DFT results

Co5Cu in Pmn21 by EAM (force field) -> bulk modulus 178 GPa
IrRb4O4 in C2/m by MACE-MPA-0+D3(BJ) (machine-learned potential) -> bulk modulus 32 GPa
NbTaY6O14 in C2 by MACE-MPA-0+D3(BJ) (machine-learned potential) -> bulk modulus 142 GPa
Zn2Nb8C4AsP in Imm2 by MACE-MPA-0 (machine-learned potential) -> bulk modulus 176 GPa
SnPbLa2O6 in R3 by DFT (r2SCAN) -> bulk modulus 97 GPa
RhLiNaKH6 in F-43m by DFT (r2SCAN) -> bulk modulus 38 GPa
Sc4CSe3 in I4/mmm by PET-OMat-S (machine-learned potential) -> bulk modulus 83 GPa
Sn2Mn3 in R-3m by DFT (r2SCAN) (remark: not the ground state; doubtful) -> bulk modulus 55 GPa
V4NiCu3O14 in P1 by DFT (r2SCAN) -> bulk modulus 88 GPa
WFe5Si4 in P4/mmm by MACE-MPA-0 (machine-learned potential) -> bulk modulus 263 GPa
MoVGe4 in Cmme by DFT (r2SCAN) -> bulk modulus 161 GPa
ScRhPt2 in C2/m by MACE-MPA-0 (machine-learned potential) -> bulk modulus 185 GPa